First-principles data

Formula & System & Method & Remark & Result \\
\hline
bare RuAl(110) & C atom (bonded to 2 H and 2 C; one of 2 alike) of intact adsorbed (benzene)(1,3-cyclohexadiene)ruthenium, coverage 1.00 per nm² & RPBE ΔSCF on r2SCAN+rVV10 geometries & not checked against measurements; partly dissociated, with a bond stretched by over 18%; at best metastable, as a reacted form is lower; the hole is probably overscreened in this small cell; a charge-transfer final state, so the main line may lie higher & core-level C 1s binding-energy shift (relative to C bonded to 2 H and 2 C in gaseous Ru(C6H6)(chd), after adding the adsorbate-free surface's work function) 0.36 eV \\
pristine p(2×2)-reconstructed Si(100) with buckled dimers & C atom (bonded to 3 H and N; one of 8 alike) of intact adsorbed Sn(NMe2)4, θ = 0.85 nm⁻² & PBEsol ΔSCF on r2SCAN+rVV10 geometries & not checked against measurements; at best metastable, as a reacted form is lower & C 1s core-level shift (CLS) referenced to C with 3 H and one N as bonded neighbors in the isolated Sn(NMe2)4 molecule -0.80 eV \\
amorphous Al₂O₃ with 7.2 OH groups/nm² & C atom (bonded to N and 3 C) of intact adsorbed tBuNH2, θ = 0.90 nm⁻² & PBEsol ΔSCF on r2SCAN+rVV10 geometries & not checked against measurements; one small patch, and a learned potential made the glass; the surface is metastable, as it has a lower form & core-level C 1s binding-energy shift (relative to C bonded to N and 3 C in gaseous tBuNH2) 0.46 eV \\
clean m-HfO₂(1̄11) & C atom (in C6H18HfN3; bonded to 3 H and N; one of 6 alike) of the adsorbed product of the step Hf(NMe2)4 → Hf(NMe2)3* + NMe2*, θ = 0.76 nm⁻² & PBEsol ΔSCF on r2SCAN+rVV10 geometries & not checked against measurements; the product may have lower forms & C 1s core-electron binding energy shift (ΔCEBE) relative to C coordinated by 3 H and one N in the free TDMAH molecule 0.01 eV \\
hydroxylated anatase TiO2(001), with 4.7 terminal OH per nm² & C atom (in C4H13N2OTi; bonded to 3 H and N; one of 4 alike) of the adsorbed product of the step O-Ti(NMe2)3* + H2O → O-Ti(NMe2)2(OH)* + HNMe2 (earlier: Ti(NMe2)4 binds at O-H and loses NMe2 as HNMe2), coverage 0.78 per nm² & PBEsol ΔSCF on r2SCAN+rVV10 geometries & not checked against measurements; the real surface's full reconstruction is left out; the product may have lower forms & C 1s binding energy minus that of C bonded to 3 H and N in gas-phase Ti(NMe2)4 -0.06 eV \\
CH₃-functionalized a-SiO₂ with 4.1 Si-CH₃ sites per nm² & C atom (in C2H5; bonded to 3 H and C) of reacted AlEt3 (split into C4H10Al (on O) and C2H5 (on Si)), θ = 0.69 nm⁻² & r2SCAN ΔSCF on r2SCAN+rVV10 geometries & not checked against measurements; one small patch, and a learned potential made the glass; other products may be lower & carbon 1s core-electron binding energy shift (ΔCEBE) relative to the C site bonded to 3 H and one C in gaseous Al(C2H5)3 -0.31 eV; initial-state part of the C 1s shift (relative to C bonded to 3 H and C in gaseous AlEt3) 0.43 eV; final-state (screening) part of the C 1s shift (relative to C bonded to 3 H and C in gaseous AlEt3) -0.74 eV \\
fully oxygen-covered TiN(111), with the O adatoms extending the N sublattice and a third of them carrying H & C atom (in C5H14AlO; bonded to 3 H and Al; one of 2 alike) of reacted AlMe2(OiPr) (turned into C5H14AlO (with H from the slab, on O)), θ = 1.08 nm⁻² & RPBE ΔSCF on r2SCAN+rVV10 geometries & not checked against measurements; an idealized termination; other products may be lower; the hole is probably overscreened in this small cell & C 1s XPS chemical shift from C bound to 3 H and one Al in gas-phase (CH3)2AlOCH(CH3)2, with the work function of the surface before adsorption added -1.77 eV \\
4H-SiC & H interstitial, 4H polytype, charge +1, atom: C with 1 H at 1.11 Å and 4 Si at 1.94 to 2.01 Å, 1.1 Å from the defect & r2SCAN ΔSCF & such values missed their lab check; it made C-H's shift too negative & ΔE_B(C 1s) relative to the same site in the perfect lattice 1.63 eV; C 1s binding energy minus its site-averaged value in the defect-free lattice 1.61 eV \\
uncovered (111) face of iridium & C atom (in CO; bonded to O, and to Ir of the surface; one of 2 alike) of reacted CoCp(CO)2 (split into C5H5Co (on Ir) and 2 × CO (on Ir)), θ = 0.98 nm⁻² & RPBE ΔSCF on r2SCAN+rVV10 geometries & not checked against measurements; other products may be lower & C 1s CLS (ref. C bonded to O and Co in gaseous Co(C5H5)(CO)2, work function of the adsorbate-free surface added) -1.19 eV \\
pristine p(2×2)-reconstructed Ge(100) with buckled dimers & C atom (in C9H24HfN3; bonded to 2 H, N and C; one of 3 alike) of the adsorbed product of the step Hf(NEtMe)4 → Hf(NEtMe)3* + NEtMe*, θ = 0.78 nm⁻² & PBEsol ΔSCF on r2SCAN+rVV10 geometries & not checked against measurements; the product may have lower forms & C 1s core-level shift with respect to C bound to 2 H, N and C in gaseous TEMAH -0.14 eV \\
Ru(0001) slab with an ordered (2×2) overlayer of O adatoms in threefold hcp positions (¼ monolayer) & C atom (bonded to 3 H and O; one of 4 alike) of intact adsorbed Hf(OMe)4, θ = 0.99 nm⁻² & RPBE ΔSCF on r2SCAN+rVV10 geometries & not checked against measurements & core-level C 1s binding-energy shift (relative to C bonded to 3 H and O in gaseous Hf(OMe)4, after adding the adsorbate-free surface's work function) -0.99 eV \\
bare C54-TiSi2(001) & C atom (in C4H10N; bonded to 2 H, N and C; one of 2 alike) of reacted Ta(NtBu)(NEt2)3 (split into C12H29N3Ta (on Si and Ti) and C4H10N (on Si and Ti)), coverage 0.64 per nm² & RPBE ΔSCF on r2SCAN+rVV10 geometries & not checked against measurements; the thin slab distorts; the surface is metastable, as it has a lower form; other products may be lower & core-level C 1s binding-energy shift (relative to C bonded to 2 H, N and C in gaseous Ta(NtBu)(NEt2)3, after adding the adsorbate-free surface's work function) -1.23 eV \\
bare Mo(110) & C atom (bonded to H, 2 C and Ru, and to Mo of the surface; one of 2 alike) of intact adsorbed RuCp2, coverage 0.89 per nm² & PBEsol ΔSCF on r2SCAN+rVV10 geometries & not checked against measurements; partly dissociated, with a bond stretched by over 18% & binding-energy shift ΔE_B of the C 1s level from that of C bound to H, 2 C and Ru in gaseous Cp2Ru after addition of the adsorbate-free surface's work function φ -1.02 eV \\
MgO(100) (clean surface) & C atom (bonded to 2 H, O and C) of intact adsorbed EtOH, θ = 0.71 nm⁻² & HSE06 ΔSCF on r2SCAN+rVV10 geometries & not checked against measurements & core-level C 1s binding-energy shift (relative to C bonded to 2 H, O and C in gaseous EtOH) -0.99 eV \\
bare NiAl(110) & C atom (in a molecule with no bond to the surface; bonded to H, 2 C and Ru; one of 8 alike) of intact adsorbed Ru(EtCp)2, coverage 1.08 per nm² & PBEsol ΔSCF on r2SCAN+rVV10 geometries & not checked against measurements; the hole is probably overscreened in this small cell & C 1s binding energy shift relative to C bonded to H, 2 C and Ru in gas-phase Ru(EtCp)2 (1.43, 1.43 and 2.18 Å from its heavy neighbors), with the adsorbate-free surface's work function added -0.86 eV \\
uncovered (111) face of rhodium & C atom (in C6H18HfN3; bonded to 3 H and N; C-N 1.45 Å) of the adsorbed product of the step Hf(NMe2)4 → Hf(NMe2)3* + NMe2*, θ = 1.01 nm⁻² & r2SCAN ΔSCF on r2SCAN+rVV10 geometries & not checked against measurements; the product may have lower forms; the hole is probably overscreened in this small cell & binding-energy shift ΔE_B of the C 1s level from that of C bound to 3 H and N in gaseous Hf[N(CH3)2]4 after addition of the adsorbate-free surface's work function φ -0.21 eV; final-state (screening) part of the C 1s shift (relative to C bonded to 3 H and N in gaseous Hf(NMe2)4, after adding the adsorbate-free surface's work function) -1.71 eV \\
adsorbate-free (111) surface of CoSi₂ with Si/Co/Si as its top three atomic layers & C atom (in C8H21N2Si; bonded to 3 C and N; C-C 1.52 to 1.53 Å, C-N 1.52 Å) of reacted SiH2(NHtBu)2 (split into C8H21N2Si (on Co and Si) and H (on Co and Si)), θ = 0.91 nm⁻² & PBEsol ΔSCF on r2SCAN+rVV10 geometries & not checked against measurements; other products may be lower & core-level C 1s binding-energy shift (relative to C bonded to N and 3 C in gaseous SiH2(NHtBu)2, after adding the adsorbate-free surface's work function) -0.11 eV \\
4H-SiC slab with SiO₂-covered polar surfaces & C atom (bonded to 1 H at 1.11 Å and 3 Si at 1.90 to 1.91 Å; bonded to the added H; 3.6 Å into the 4H-SiC from the interface at the Si face (0001) of 4H-SiC) at interstitial H (charge +1; 4.5 Å into the 4H-SiC from the interface at the Si face (0001) of 4H-SiC) in a stack & r2SCAN ΔSCF on HSE06 geometries & atoms' shifts narrowly missed their lab check; one small model of the interface & C 1s XPS chemical shift from the mean binding energy in the defect-free 4H-SiC interior 1.28 eV \\
uncovered (110) face of tungsten & C atom (bonded to O, and to 4 W of the surface) of intact adsorbed CO, θ = 0.88 nm⁻² & r2SCAN ΔSCF on r2SCAN+rVV10 geometries & not checked against measurements & C 1s core-level shift (CLS) from C bound to O in gas-phase CO after conversion to the vacuum scale by adding the adsorbate-free surface's work function -6.74 eV; initial-state contribution to the carbon 1s chemical shift from carbon bonded to oxygen in CO vapour, corrected by adding the adsorbate-free substrate's work function 0.01 eV; final-state contribution to the C 1s core-level shift relative to C bonded to O in gas-phase CO, with the work function of the adsorbate-free surface added -6.75 eV \\
amorphous InGaZnO4 with 6.9 OH per nm² & C atom (in a molecule with no bond to the surface; bonded to 3 H and Si; one of 3 alike) of intact adsorbed SiMe3(NMe2), coverage 0.86 per nm² & r2SCAN ΔSCF on r2SCAN+rVV10 geometries & not checked against measurements; one small patch, and a learned potential made the glass; the surface is metastable, as it has a lower form & C 1s core-level shift (CLS) from the C site with 3 H and one Si as nearest neighbors in an isolated DMATMS molecule -1.11 eV; initial-state C 1s CLS (ref.: C bonded to 3 H and Si in gas-phase DMATMS) 0.21 eV; screening part of the carbon 1s core-level shift measured from C with 3 H and one Si as bonded neighbours in SiMe3(NMe2) vapour -1.32 eV \\